DFT results

crystal  space group  case  theory  adsorption energy of OH by HSE06+D4 [eV]
tetragonal BiFeO3  P4mm  (100) surface plane  the study of adsorption in HSE06+D4 (starting from r²SCAN's structures)  0.76